Simulation summary

r2SCAN meta-GGA gives Ca₂CoNiN₂ (No. 47) a N(E) within ~0.4 eV of E_F of 0.544 states/eV per atom.